DFT results

MnFeAu2 (space group Pmmm)
functional: DFT-PBEsol
heat of formation: 0.12 eV per atom